First-principles data

Crystal; Space group; Case; Method; Mean nearest-neighbour (NN) spacing [Å]; Slab thickness between the outermost nuclei [Å]; Minimum nearest-neighbour distance [Å]
(100)-oriented Ni4La2P3 surface; I-4m2; film thickness 7.9 Å; r2SCAN; 2.398; 6.124; 2.205